{"compound": "Ni2ScGeO6", "space_group": "P1", "method": "r2SCAN+U shifted to the HSE06 gap", "refractive index at long wavelengths": 2.31, "electronic permittivity": 5.34, "refractive index at 589 nm": 2.75, "birefringence at long wavelengths": 0.389, "birefringence at 589 nm": 0.934, "onset of direct absorption at 1 per μm [eV]": 2.20}
{"compound": "C8H14Cl2N2O2Pd", "space_group": "P-1", "method": "r2SCAN with spin–orbit coupling", "valence spin splitting [meV]": 0.00, "valence spin splitting coefficient α [eV Å]": 0.00, "conduction spin splitting [meV]": 0.00, "conduction spin splitting coefficient α [eV Å]": 0.00}
{"compound": "Ca4RuIn", "space_group": "C2/c", "method": "r²SCAN", "states at the Fermi level [per eV per atom]": 0.42}
{"compound": "Ba3Ge4P6", "space_group": "P21/m", "method": "r2SCAN+rVV10", "mean Bader charge (Ba) [e]": 1.39, "mean Bader charge (Ge) [e]": 0.52, "mean Bader charge (P) [e]": -1.04}
{"compound": "barium gallium antimonide Ba7Ga4Sb9", "space_group": "Pmmn", "method": "r2SCAN+rVV10", "mean Bader basin volume (Ba) [Å³]": 30.2, "mean Bader basin volume (Ga) [Å³]": 19.8, "mean Bader basin volume (Sb) [Å³]": 45.6}
{"compound": "CsTlZnBr4", "space_group": "P21/m", "method": "r2SCAN+rVV10", "band centre from the valence band top (filled shells, Zn 3d) [eV]": -5.67, "electrons per atom (filled shells, Br 4p)": 5.6, "band centre from the valence band top (filled shells, Br 4p) [eV]": -1.49}
{"compound": "Ba2Au3Sn4Ge", "space_group": "P-4m2", "method": "r²SCAN", "states at Fermi level with spin-orbit coupling [per eV per atom]": 0.42}
{"compound": "RbCd2F6", "space_group": "P-31m", "method": "r²SCAN", "wavelength (dip in reflectance) [nm]": 600, "reflectance (dip in reflectance) [%]": 29}
{"compound": "Sc3PdAg2", "space_group": "P4/mmm", "method": "r²SCAN", "elastic constant (C11) [GPa]": 131, "elastic constant (C12) [GPa]": 85.2, "elastic constant (C13) [GPa]": 80.9, "elastic constant (C33) [GPa]": 128, "elastic constant (C44) [GPa]": 41.4, "elastic constant (C66) [GPa]": 41.5}
{"compound": "NdAsO4 (neodymium orthoarsenate)", "space_group": "I4_1/a", "method": "r²SCAN", "remark": "4f levels left out", "gap slope with pressure [meV/GPa]": 40.6, "calculated gap slope with log volume [eV]": -6.02, "calculated least direct gap slope with log volume [eV]": -6.02, "hydrostatic bulk modulus [GPa]": 148}
{"compound": "C15H10Cl2O2", "space_group": "P-1", "method": "r2SCAN+rVV10", "electron mass (at 17° from [110]) [m_e]": 2.2, "electron mass (at 21° from a) [m_e]": 3.9, "electron mass (at 19° from the normal to the ab plane) [m_e]": 10}
{"compound": "TaNb2Zn", "space_group": "P4/mmm", "method": "r²SCAN", "states at the Fermi level per eV per atom of its element (Ta 5d)": 0.64, "states at the Fermi level per eV per atom of its element (Nb 4d)": 1.01, "states at the Fermi level per eV per atom of its element (Zn 3d)": 0.020}
{"compound": "intermetallic BaSn", "space_group": "I4_1/amd", "method": "r²SCAN", "plasma frequency [eV]": 2.22, "rms Fermi velocity [×10⁵ m/s]": 5.90, "resistivity times mean free path [×10⁻¹⁶ Ω m²]": 60.6, "lowest plasma frequency [eV]": 0.65, "highest plasma frequency [eV]": 2.68, "resistivity times mean free path along best axis [×10⁻¹⁶ Ω m²]": 41.9}
{"compound": "intermetallic SrAg2Zn9", "space_group": "R-3m", "method": "r²SCAN", "width of hyperbolic range [eV]": 0.00, "mean interband ε2 from 800 to 2500 nm": 62}
{"compound": "Na4Ce3NdS8", "space_group": "R-3m", "method": "r2SCAN shifted to the HSE06 gap", "refractive index at 589 nm (across c)": 2.18, "refractive index at 589 nm (along c)": 2.05}
{"compound": "intermetallic Ca2AuAl7", "space_group": "P4mm", "method": "r²SCAN", "unscreened plasma energy of free electrons [eV]": 4.17, "least unscreened plasma energy over polarisations [eV]": 1.57, "lowest plasmon [eV]": 13.35, "sunlight absorbed by an opaque piece [%]": 39, "daylight through a 10 nm film [%]": 14, "width of hyperbolic range [eV]": 0.22}
{"compound": "Sm2GeB2O8", "space_group": "Pbcn", "method": "r²SCAN", "mean Bader charge (Sm) [e]": 2.28, "mean Bader charge (Ge) [e]": 2.47, "mean Bader charge (B) [e]": 2.42, "mean Bader charge (O) [e]": -1.48}
{"compound": "cesium magnesium bismuth antimonide CsMg4BiSb2", "space_group": "P4/mmm", "method": "r2SCAN+rVV10", "electrons per atom (filled shells, Sb 5s)": 1.8, "band centre from the valence band top (filled shells, Sb 5s) [eV]": -8.47, "electrons per atom (filled shells, Sb 5p)": 4.8, "band centre from the valence band top (filled shells, Sb 5p) [eV]": -1.39}
{"compound": "chromium iron arsenide CrFeAs2", "space_group": "Pnnm", "method": "r²SCAN", "states at the Fermi level [per eV per atom]": 0.49}
{"compound": "intermetallic La6Co13Pb", "space_group": "I4/mcm", "method": "r²SCAN", "mean Bader basin volume (La) [Å³]": 26.5, "mean Bader basin volume (Co) [Å³]": 14.0, "mean Bader basin volume (Pb) [Å³]": 42.8}
{"compound": "intermetallic Ni4Ga3", "space_group": "R-3", "method": "r²SCAN", "mean Bader basin volume (Ni) [Å³]": 11.8, "mean Bader basin volume (Ga) [Å³]": 11.6}
{"compound": "barium calcium bismuth sulfide Ba2Ca2Bi2S", "space_group": "I4/mmm", "method": "r2SCAN+rVV10", "mean Bader charge (Ba) [e]": 1.32, "mean Bader charge (Ca) [e]": 1.41, "mean Bader charge (Bi) [e]": -1.95, "mean Bader charge (S) [e]": -1.55}
{"compound": "strontium copper antimonide Sr3Cu4Sb4", "space_group": "Immm", "method": "r²SCAN", "electrons per atom (filled shells, Cu 3d)": 9.8, "band centre from the Fermi level (filled shells, Cu 3d) [eV]": -2.92, "electrons per atom (filled shells, Sb 5s)": 1.7, "band centre from the Fermi level (filled shells, Sb 5s) [eV]": -9.73, "electrons per atom (filled shells, Sb 5p)": 4.4, "band centre from the Fermi level (filled shells, Sb 5p) [eV]": -2.92}
{"compound": "SrCaCu", "space_group": "Immm", "method": "r²SCAN", "mean Bader basin volume (Sr) [Å³]": 29.0, "mean Bader basin volume (Ca) [Å³]": 31.1, "mean Bader basin volume (Cu) [Å³]": 42.8}